{"compound": "CH2 adsorbed on Ru(0001) precovered with 9.8 CO per nm²", "system": "1.02 nm² cell", "method": "optB88-vdW//rev-vdW-DF2", "remark": "the same calculation in rev-vdW-DF2 missed its lab check on clean surfaces", "E_f (vs. CH₄(g), H₂(g)) [eV]": 0.67, "shift in adsorption energy vs. the clean surface (positive if weaker) [eV]": 0.17}